First-principles data

cubic cesium hexafluoroaluminate (space group Fm-3m, cubic), element: F, temperature: 800, vacancies: 0; PET-MAD, by classical dynamics (remark: an upper limit); base-10 logarithm of the tracer self-diffusion coefficient of fluorine (or an upper bound on it) in the perfect lattice at 800 K, from molecular dynamics with a universal machine-learning potential: -8.22 cm²/s; log10 of the F-ion conductivity (or its upper bound) at 800 K in the defect-free crystal from MD with a universal machine-learning potential: -3.40 S/cm
BiBaCsF6 (space group Cmcm, orthorhombic), element: F, temperature: 800, vacancies: 0; PET-MAD, by classical dynamics; base-10 logarithm of the tracer self-diffusion coefficient of fluorine (or an upper bound on it) in the perfect lattice at 800 K, from molecular dynamics with a universal machine-learning potential: -5.16 cm²/s; log10 of the F-ion conductivity (or its upper bound) at 800 K in the defect-free crystal from MD with a universal machine-learning potential: -0.38 S/cm; Arrhenius activation energy of F diffusivity in the defect-free lattice from MD with a universal interatomic potential: 0.33 eV